First-principles data

Task: estimate the GGA-PBEsol result for the (0 1 0) facet of ordered PtS0.5Te0.5 in P21/m, monoclinic (7.5 Å thin film).
Answer: mean distance to the nearest neighbour 2.367 Å, distance between the film's outermost nuclei 5.875 Å and shortest distance between two atoms 2.270 Å

Q: What does r²SCAN give for the (1 1 0) facet of MnCoB4 in Pmm2, orthorhombic (4.7 Å thin film) (remark: doubtful: it includes the strain energy of another functional's geometry)?
A: The surface energy is 2.5 J/m2.